a-InGaZnO4 model prepared by cooling at 3 K/ps, O atom (bonded to 2 In and 1 Ga; 3.77 Å from the defect) at an O vacancy holding one H (charge +1; as H on metal; the missing O was bonded to 2 Ga and 1 Zn; nearest metals Ga at 1.8 Å, Ga at 2.0 Å, Zn at 2.7 Å, Zn at 2.9 Å and Zn at 3.2 Å) by r²SCAN (remark: not checked against measurements; a learned potential made the glass; without the cell's charged background, about 0.2 eV higher per unit of positive charge; with the core hole its sign may differ) → initial-state oxygen 1s core-electron binding energy minus its mean value in the film without defects -0.14 eV, initial-state oxygen 1s core-electron binding energy minus that of the same atom without the defect 0.06 eV